DFT results

We ran r2SCAN meta-GGA on UTl4O5 [No. 87] and found that its compression modulus is 41 GPa.

When Ca2CrO7P [No. 8] is calculated with r²SCAN+U, the mean Bader atomic volume of calcium is 12.4 Å3, the mean Bader atomic volume of chromium is 7.6 Å3, the mean Bader atomic volume of phosphorus is 2.8 Å3 and the mean Bader atomic volume of oxygen is 16.6 Å3.

When NpCa2LiSe4 [No. 10] is calculated with r²SCAN+rVV10 shifted to the HSE06 gap, the nb(589 nm) is 2.43, the n (λ = 589 nm, E at 34° to a) is 2.55 and the 589 nm refractive index for polarization 15° off the c-axis is 2.67.

When AuCoCs2I6 [No. 69] is calculated with r²SCAN+U+rVV10, the number of electrons in occupied 5p states per I atom is 5.5 and the centre of gravity of the occupied I 5p states with respect to the top of the valence band is -2.02 eV.

We ran r2SCAN meta-GGA on ZnPdBa3 [No. 11] and found that its elastic stiffness C46 is 2.3 GPa.

We ran r2SCAN meta-GGA on CuNdSb2 [No. 129] and found that its mean Bader atomic volume of neodymium is 20.8 Å3, its mean Bader atomic volume of copper is 15.1 Å3 and its mean Bader atomic volume of antimony is 30.3 Å3.

We ran HSE06 hybrid DFT on Pu2BiTl3S6 [No. 12] and found that its theoretical smallest valence-to-conduction band separation at the same k-point is 1.83 eV.

We ran r²SCAN+rVV10 on BiSmK2Se4 [No. 10] and found that its electron m* (∥ b) is 0.19 m_e, its conduction-band effective mass 6° off the bc-plane normal is 0.53 m_e and its me* (6° from [001]) is 1.3 m_e.

When C10H12N2O5 [No. 4] is calculated with r²SCAN + spin-orbit coupling, the r2SCAN Eg w/ SOC is 3.77 eV.

We ran r2SCAN meta-GGA on Mg2ScY [No. 225] and found that its magnetic moment per atom is 0.05 μB/atom.

We ran r2SCAN meta-GGA on CuAg3Sb3Se8 [No. 166] and found that its number of electrons in occupied 4d states per Ag atom is 9.8, its centroid of the occupied Ag 4d PDOS (EF = 0) is -4.12 eV, its number of electrons in occupied 3d states per Cu atom is 9.5, its centroid of the occupied Cu 3d PDOS (EF = 0) is -2.78 eV, its number of electrons in occupied 5s states per Sb atom is 1.9 and its centroid of the occupied Sb 5s PDOS (EF = 0) is -8.96 eV.

We ran r2SCAN meta-GGA on Mg2AgAu4In [R-3m] and found that its number of electrons in occupied 5p states per In atom is 2.9 and its centroid of the occupied In 5p PDOS (EF = 0) is -3.87 eV.

When Nb2Co3Ge [P63/mmc] is calculated with r2SCAN meta-GGA, the net magnetization is 0.91 T and the spin polarization at EF is -17 %.

We ran r²SCAN+rVV10 on U3Ba2S8 [No. 12] and found that its Fermi-level DOS including spin-orbit effects is 0.34 per eV per atom.

We ran r2SCAN meta-GGA on Ga4Ir3RhLa2 [No. 115] and found that its dNN(Ir–Ga) is 2.49 Å, its dNN(Rh–Ga) is 2.49 Å and its dNN(La–Rh) is 3.25 Å.

We ran r2SCAN meta-GGA on V12Pt3Al [Pmmm] (remark: metallic, and in good metals electrons carry most of the heat) and found that its ratio of bulk modulus to shear modulus is 1.77, its vl is 6.12 km s⁻¹, its shear sound velocity is 3.47 km s⁻¹, its mean sound velocity vm is 3.86 km s⁻¹, its Debye temperature is 481 K and its κL,min is 1.3 W m⁻¹ K⁻¹.

When Sc2FeRh [P4/mmm] is calculated with r2SCAN meta-GGA, the magnetic moment per atom is 0.38 μB/atom.

When Zn4Sr3 [No. 63] is calculated with r2SCAN meta-GGA, the average Bader charge of Sr is 1.23 e and the average Bader charge of Zn is -0.92 e.

When RhBa4O [No. 63] is calculated with r2SCAN meta-GGA, the dNN(Ba–O) is 2.48 Å and the dNN(Ba–Rh) is 2.95 Å.

When Cu2La2O2TeS [No. 99] is calculated with r2SCAN meta-GGA, the compression modulus is 81 GPa.

When ErI2Br [No. 12] is calculated with r²SCAN+rVV10 (remark: 4f levels left out), the energy above the convex hull is 9 meV per atom, the theoretical density is 5.26 g cm⁻³ and the formation energy per atom including spin-orbit coupling is -1.750 eV per atom.

We ran r2SCAN meta-GGA on Al6Pd3Mg [No. 11] and found that its number of electrons in occupied 4d states per Pd atom is 9.3, its centroid of the occupied Pd 4d PDOS (EF = 0) is -4.28 eV, its number of electrons in occupied 3p states per Al atom is 2.2 and its centroid of the occupied Al 3p PDOS (EF = 0) is -3.72 eV.

We ran r2SCAN meta-GGA on ScAgBaSeS2 [No. 63] and found that its centre of gravity of the occupied Se 4p states with respect to the top of the valence band is -2.67 eV, its number of electrons in occupied 3p states per S atom is 5.1 and its centre of gravity of the occupied S 3p states with respect to the top of the valence band is -2.49 eV.

We ran r2SCAN meta-GGA on La2AgS4 [P21/c] and found that its non-SOC r2SCAN band gap is 2.11 eV.

When YC2 [No. 12] is calculated with r2SCAN meta-GGA, the theoretical energy gap is 0.00 eV. Experimentally, YC2 (CaC2 type (C11a), body-centred tetragonal, I4/mmm) has a band gap of 0 eV (a metal, no gap).

We ran r²SCAN+rVV10 on the 121Sb nuclear gamma resonance (NGR) spectrum of Cu2Ba3Rb2Sb2S10 [No. 12] and found that its Sb IS vs. InSb is -2.39 mm/s, its Sb quadrupole coupling constant is 11.94 mm/s, its Vzz at the Sb nucleus is -27.2 ×10²¹ V/m² and its EFG asymmetry parameter η at the Sb site is 0.05.

We ran r2SCAN meta-GGA on MoKO3F [No. 11] and found that its Vzz at the K nucleus is -1.30 ×10²¹ V/m², its EFG asymmetry parameter η at the K site is 0.40, its absolute value of the nuclear quadrupole coupling constant of potassium is 1.90 MHz, its position of the highest-frequency peak in the potassium NQR spectrum is 0.975 MHz, its Vzz at the Mo nucleus is -11.6 ×10²¹ V/m² and its EFG asymmetry parameter η at the Mo site is 0.43.

We ran r2SCAN meta-GGA on AlTlF4 [No. 15] and found that its ∂Eg/∂p is -1.4 meV/GPa, its theoretical dE_g/d ln V is 0.07 eV, its theoretical dE_g^dir/d ln V is 0.09 eV and its K is 51.4 GPa.

We ran r2SCAN meta-GGA on Ni9Mg3GeC2 [No. 164] and found that its optical dielectric constant (real part, 633 nm) is -7.5 and its imaginary part of the relative permittivity at 633 nm is 16.

We ran r2SCAN meta-GGA on Sr2RhPtSn4 [Amm2] and found that its enthalpy of formation is -0.74 eV per atom.

When LaGa5 [I4/mmm] is calculated with r2SCAN meta-GGA, the unscreened Drude plasma frequency ħω_p is 3.84 eV, the smallest eigenvalue of the unscreened plasma frequency tensor is 2.02 eV, the energy of the lowest plasmon mode is 13.65 eV, the LSPR quality factor −ε′/ε″ (λ = 633 nm) is 0.16, the solar energy absorption of an opaque layer is 35 % and the VLT (10 nm film) is 17 %.

We ran r²SCAN+U on NiLi6Br8 [No. 225] and found that its splitting between the top valence band and the next same-spin band is 0.09 eV.